Calculations on the etch step (*Si)SiI3 + HCl(g) → *SiH + SiI3Cl(g) (HCl breaking the last Si-Si back bond) on H-terminated Si(111) (one H per surface Si atom) (in-plane cell area of 1.15 nm²) with HSE06-D3(BJ)//r²SCAN+rVV10 with a ωB97M-V cluster correction (remark: r2SCAN+rVV10 missed its lab check on barriers; a lower path may exist) yield an E_a (from the adsorbed state) of 2.64 eV, a transition-state energy relative to the separated reactants of 2.42 eV, an energy barrier for the back reaction from the adsorbed product complex of 3.14 eV and an overall energy barrier (largest increase from any state to a subsequent one, including desorption) of 2.64 eV.
With RPBE//r²SCAN+rVV10, we obtain for the reaction O-AlMe(OiPr)* + H2O + H2O → O-Al(OH)(OiPr)* + CH4 + H2O (co-reactant's ligand exchange; following O-H* + AlMe2(OiPr) → O-AlMe(OiPr)* + CH4; the grafted Al is bonded to one O and one OH of the surface) on α-cristobalite SiO₂(101) with 4.9 Q3 silanols (single Si-OH) per nm² (surface supercell of 1.63 nm²) (remark: r2SCAN+rVV10 missed its lab check on barriers) an E_a from the adsorbed state of 1.17 eV, a transition-state energy relative to the separated reactants of 0.19 eV and a reverse barrier height with respect to the products in their adsorbed state of 1.75 eV.